(101) surface of α-cristobalite SiO₂ with 4.9 Q³ silanols/nm², band of the Si-O stretch of OH bonded to Hf and Si (one mode per cell) at the reacting site before the step O-Hf(OMe)3* → O-HfH(OMe)2* + H2C=O (earlier: Hf(OMe)4 monomer binds at O-H and loses OMe as MeOH), lateral cell size 1.6 nm²; PBEsol; average bond length for the stretching mode 1.673 Å